At the r2SCAN+rVV10 level, hexagonal Ti(101̄1) on top of cubic Be₂C(111) shows a shortest nearest-neighbour distance across the interface of 2.29 angstrom and an interface dipole barrier of 0.705 eV.